First-principles data

Task: estimate the DFT-r2SCAN result for Si substituting for Rh at the Σ3 (112)[1-10] symmetric tilt grain boundary in CsCl-type RhAl (substituting on the most compressed Rh site, one solute atom per 0.87 nm²) (remark: not checked against measurements).
Answer: energy of the segregated solute minus that of the solute on a substitutional site in bulk RhAl -0.27 eV